Simulation summary

1. InGaZnO4 (amorphous), Ga atom (bonded to 5 O; 3.90 Å from the defect) at an O vacancy (charge 0; the missing O was bonded to 2 Ga and 1 Zn; nearest metals Ga at 1.4 Å, Ga at 1.5 Å, Zn at 2.8 Å, In at 2.9 Å and In at 3.4 Å): LAK on r2SCAN geometries (remark: such values missed their lab check; a learned potential made the glass; includes a lasting rearrangement of the glass) quadrupole interaction constant C_Q of the ⁷¹Ga nucleus -16.0 MHz